Formula; Symmetry; Theory; Result
Sr2VMoO6 (strontium vanadium molybdenum oxide); I4/mmm, No. 139; r²SCAN+U; "magnitude of C_Q(V) 6.41 MHz; highest NQR transition frequency for V 1.34 MHz"
ScZr2GaC; P4/mmm; r2SCAN; "magnitude of C_Q(Zr) 113 MHz; highest NQR transition frequency for Zr 33.7 MHz; EFG tensor eigenvalue V_zz for Ga -0.46 ×10²¹ V/m²; Ga-site field-gradient asymmetry parameter 0.00; magnitude of C_Q(Ga) 1.89 MHz; highest NQR transition frequency for Ga 0.946 MHz"
CsZn2CrI8; R-3; r²SCAN+U+rVV10; "magnitude of C_Q(Zn) 8.44 MHz; highest NQR transition frequency for Zn 2.53 MHz; EFG tensor eigenvalue V_zz for Cr -0.155 ×10²¹ V/m²; Cr-site field-gradient asymmetry parameter 0.00; magnitude of C_Q(Cr) 0.560 MHz; highest NQR transition frequency for Cr 0.280 MHz"
CuGaCl4; P-42c; r2SCAN; "magnitude of C_Q(Ga) 1.25 MHz; highest NQR transition frequency for Ga 0.685 MHz; EFG tensor eigenvalue V_zz for Cl 16.5 ×10²¹ V/m²; Cl-site field-gradient asymmetry parameter 0.60; magnitude of C_Q(Cl) 32.5 MHz; highest NQR transition frequency for Cl 17.2 MHz"
Ca5Pd2In intermetallic; I4/mcm, No. 140; r2SCAN; "magnitude of C_Q(In) 19.8 MHz; highest NQR transition frequency for In 3.30 MHz"
LiMn2Cr3O8; R3m; r²SCAN+U; "magnitude of C_Q(Cr) 11.5 MHz; highest NQR transition frequency for Cr 6.04 MHz"
MgHf2In3 intermetallic; Cmmm, No. 65; r2SCAN; "magnitude of C_Q(Hf) 808 MHz; highest NQR transition frequency for Hf 172 MHz"
SrNbIr2Al intermetallic; I-4m2, No. 119; r2SCAN; "magnitude of C_Q(Nb) 33.3 MHz; highest NQR transition frequency for Nb 5.55 MHz; EFG tensor eigenvalue V_zz for Al 0.64 ×10²¹ V/m²; Al-site field-gradient asymmetry parameter 0.00; magnitude of C_Q(Al) 2.27 MHz; highest NQR transition frequency for Al 0.681 MHz"
Sr2RuRhGe2 (strontium ruthenium rhodium germanide); P-4m2, No. 115; r2SCAN; "magnitude of C_Q(Ge) 9.60 MHz; highest NQR transition frequency for Ge 1.60 MHz"
CuMg6ZnO8; P4/mmm; r²SCAN+U; "magnitude of C_Q(Zn) 3.10 MHz; highest NQR transition frequency for Zn 0.929 MHz"
Ca2Au4InAl3 intermetallic; P-4m2, No. 115; r2SCAN; "magnitude of C_Q(In) 49.8 MHz; highest NQR transition frequency for In 8.30 MHz"
CsReCl6 (cesium rhenium chloride); R-3, No. 148; r²SCAN+rVV10; "magnitude of C_Q(Re) 513 MHz; highest NQR transition frequency for Re 154 MHz; EFG tensor eigenvalue V_zz for Cl 14.0 ×10²¹ V/m²; Cl-site field-gradient asymmetry parameter 0.19; magnitude of C_Q(Cl) 27.7 MHz; highest NQR transition frequency for Cl 13.9 MHz"
La2Mg3Zn3Ge3 (lanthanum magnesium zinc germanide); P-62m, No. 189; r2SCAN; "magnitude of C_Q(Mg) 4.81 MHz; highest NQR transition frequency for Mg 1.39 MHz; EFG tensor eigenvalue V_zz for Zn 0.69 ×10²¹ V/m²; Zn-site field-gradient asymmetry parameter 0.86; magnitude of C_Q(Zn) 2.02 MHz; highest NQR transition frequency for Zn 0.548 MHz"
Sc6VBi2 intermetallic; P-62m, No. 189; r2SCAN; "magnitude of C_Q(Bi) 16.9 MHz; highest NQR transition frequency for Bi 2.82 MHz"
LiMnAlH6 (lithium manganese aluminum hydride); P21/c, No. 14; r2SCAN; "magnitude of C_Q(Mn) 67.0 MHz; highest NQR transition frequency for Mn 18.9 MHz; EFG tensor eigenvalue V_zz for Al 3.47 ×10²¹ V/m²; Al-site field-gradient asymmetry parameter 0.23; magnitude of C_Q(Al) 12.3 MHz; highest NQR transition frequency for Al 3.65 MHz"
CsRbAs2S4; C2, No. 5; r²SCAN+rVV10; "magnitude of C_Q(Rb) 11.0 MHz; highest NQR transition frequency for Rb 6.05 MHz"